Within HSE, NaAuSe<sub>2</sub> (P2<sub>1</sub>/c) is found to have a computed min. direct gap of 1.830 eV.